Simulation summary

## CsPaMoO6 (Imma)
r2SCAN with spin–orbit coupling results
valence spin splitting: 0.00 meV
valence spin splitting coefficient α: 0.00 eV Å
conduction spin splitting: 0.00 meV
conduction spin splitting coefficient α: 0.00 eV Å

## orthorhombic Tl3AsSe4 (Pnma, #62)
r2SCAN with spin–orbit coupling results
valence spin splitting: 0.00 meV
valence spin splitting coefficient α: 0.00 eV Å
conduction spin splitting: 0.00 meV
conduction spin splitting coefficient α: 0.00 eV Å

## C11H10MoNO4Pt (P-1)
r2SCAN with spin–orbit coupling results
valence spin splitting: 0.00 meV
valence spin splitting coefficient α: 0.00 eV Å
conduction spin splitting: 0.00 meV
conduction spin splitting coefficient α: 0.00 eV Å

## rhombohedral NaCd2Zn2P3 (R-3m, #166)
r2SCAN with spin–orbit coupling results
valence spin splitting: 0.00 meV
valence spin splitting coefficient α: 0.00 eV Å
conduction spin splitting: 0.00 meV
conduction spin splitting coefficient α: 0.00 eV Å

## rhombohedral YAlO3 (R-3c, #167)
r2SCAN with spin–orbit coupling results
valence spin splitting: 0.00 meV
valence spin splitting coefficient α: 0.00 eV Å
conduction spin splitting: 0.00 meV
conduction spin splitting coefficient α: 0.00 eV Å

## triclinic C15H14N4O (P-1, #2)
r2SCAN with spin–orbit coupling results
valence spin splitting: 0.00 meV
valence spin splitting coefficient α: 0.00 eV Å
conduction spin splitting: 0.00 meV
conduction spin splitting coefficient α: 0.00 eV Å

## monoclinic Sn2S3 (P2_1/m, #11)
r2SCAN with spin–orbit coupling results
valence spin splitting: 0.00 meV
valence spin splitting coefficient α: 0.00 eV Å
conduction spin splitting: 0.00 meV
conduction spin splitting coefficient α: 0.00 eV Å

## tetragonal BaAg2Ta2O7 (I4/mmm, #139)
r2SCAN with spin–orbit coupling results
valence spin splitting: 0.00 meV
valence spin splitting coefficient α: 0.00 eV Å
conduction spin splitting: 0.00 meV
conduction spin splitting coefficient α: 0.00 eV Å

## Zn3MoN4 (Pmn21)
r2SCAN with spin–orbit coupling results
valence spin splitting: 0.00 meV
conduction spin splitting: 0.00 meV

## monoclinic C12H11ClFeO (P2_1, #4)
r2SCAN with spin–orbit coupling results
valence spin splitting: 8 meV
valence spin splitting coefficient α: 0.06 eV Å
conduction spin splitting: 0.00 meV

## monoclinic C16H18ClNO2 (P2_1, #4)
r2SCAN with spin–orbit coupling results
valence spin splitting: 1 meV
conduction spin splitting: 0.00 meV

## tetragonal BaZn2Hf2O7 (I4/mmm, #139)
r2SCAN with spin–orbit coupling results
valence spin splitting: 0.00 meV
valence spin splitting coefficient α: 0.00 eV Å
conduction spin splitting: 0.00 meV
conduction spin splitting coefficient α: 0.00 eV Å

## monoclinic InGa2PaBr8 (P2/m, #10)
r2SCAN with spin–orbit coupling results
valence spin splitting: 0.00 meV
valence spin splitting coefficient α: 0.00 eV Å
conduction spin splitting: 0.00 meV
conduction spin splitting coefficient α: 0.00 eV Å

## Sr2MgSb2 (Cmc21)
r2SCAN with spin–orbit coupling results
valence spin splitting: 50 meV
conduction spin splitting: 0.00 meV
conduction spin splitting coefficient α: 0.11 eV Å

## tetragonal Ba8P4OF2 (I4/mmm, #139)
r2SCAN with spin–orbit coupling results
valence spin splitting: 0.00 meV
valence spin splitting coefficient α: 0.00 eV Å
conduction spin splitting: 0.00 meV
conduction spin splitting coefficient α: 0.00 eV Å

## tetragonal Ca4SiP4 (P4_2/nmc, #137)
r2SCAN with spin–orbit coupling results
valence spin splitting: 0.00 meV
valence spin splitting coefficient α: 0.00 eV Å
conduction spin splitting: 0.00 meV
conduction spin splitting coefficient α: 0.00 eV Å